DFT results

Q: What does rev-vdW-DF2 give for the reaction Mo(N(CH3)2)4* → Mo(N(CH3)2)3* + N(CH3)2* on Mo/N-terminated β-Mo2N(001) (remark: this method missed its lab check)?
A: The Ea from the adsorbed reactant is 0.15 eV and the ETS relative to the gas-phase reactant is -3.88 eV.

Q: What does rev-vdW-DF2 give for the reaction CpH* → (Cp)* + H* on Mo(321) (remark: this method missed its lab check)?
A: The Ea from the adsorbed reactant is 0.32 eV and the ETS relative to the gas-phase reactant is -2.29 eV.

Task: estimate the RPBE//rev-vdW-DF2 result for the splitting of adsorbed Ta(NH2)F3 into adsorbed Ta(NH)F3 and one hydrogen adatom on the nitrogen-terminated (10-11) plane of epsilon-phase TaN.
Answer: Ea from the adsorbed reactant 1.39 eV

Q: What does optB88-vdW//rev-vdW-DF2 give for AlH3* → AlH2* + H* on Ni(111) (remark: the same calculation in rev-vdW-DF2 missed its lab check; a reactant or product has no intact minimum; further bonds break past the saddle)?
A: The Ea from the adsorbed reactant is 0.06 eV and the ETS relative to the gas-phase reactant is -2.26 eV.

Task: estimate the RPBE//rev-vdW-DF2 result for the bond-breaking step that turns adsorbed CH3CH(CH3)NCHCH3 into adsorbed CH3CH(CH3)NCCH3 plus hydrogen adatom on Al/Ni-terminated NiAl(110).
Answer: Ea from the adsorbed reactant 1.11 eV and ETS relative to the gas-phase reactant 1.09 eV

Q: What does optB88-vdW//rev-vdW-DF2 give for the bond-breaking step that turns adsorbed Al(C2H5)F into adsorbed Al(C2H5) plus fluorine adatom on Al/Ir-terminated IrAl(110) (remark: the same calculation in rev-vdW-DF2 missed its lab check)?
A: The Ea from the adsorbed reactant is 0.87 eV.

Q: What does RPBE//rev-vdW-DF2 give for the reaction Rh(acac)(cod)* → Rh(CH3C(O)CHC(CH2)O)(cod)* + H* on Rh(111) precovered with 10.2 Si per nm² (1.57 nm² cell, acac: acetylacetonate, cod: 1,5-cyclooctadiene) (remark: a bond is so stretched that an adsorbate may be little more than its pieces; an adsorbed state may be short-lived; the barrier may be far too high, as the path may not begin at the reactant's lowest pose; only an estimate, as no saddle converged)?
A: The Ea from the adsorbed reactant is 1.43 eV.

Task: estimate the optB88-vdW//rev-vdW-DF2 result for the elementary step SiCl3* → SiCl2* + Cl* on the Ru/Si-terminated (110) surface of RuSi in the CsCl structure type (remark: the same calculation in rev-vdW-DF2 missed its lab check; the saddle is mainly another motion than the bond's breaking).
Answer: Ea from the adsorbed reactant 0.80 eV